When atomic fluorine adsorbed as a layer on Co/Si-terminated CoSi₂(110) (1.21 nm² cell) is calculated with optB88-vdW//rev-vdW-DF2 (remark: not checked against measurements; the surface itself rearranges; may be far too high, as forms that rebuild the surface were set aside), the mean formation energy per adsorbate (14.8 per nm², against F2(g)) is -3.70 eV, the mean formation energy per adsorbate (16.5 per nm², against F2(g)) is -3.64 eV and the mean formation energy per adsorbate (17.3 per nm², against F2(g)) is -3.51 eV.

We ran optB88-vdW//rev-vdW-DF2 on atomic I adlayer on Co(0001) (0.85 nm² cell) (remark: not checked against measurements) and found that its mean formation energy per adsorbate (1.2 per nm², against I2(g)) is -2.10 eV, its mean formation energy per adsorbate (2.4 per nm², against I2(g)) is -2.10 eV, its mean formation energy per adsorbate (3.5 per nm², against I2(g)) is -2.11 eV, its mean formation energy per adsorbate (4.7 per nm², against I2(g)) is -2.12 eV, its mean formation energy per adsorbate (5.9 per nm², against I2(g)) is -1.91 eV and its mean formation energy per adsorbate (7.1 per nm², against I2(g)) is -1.71 eV.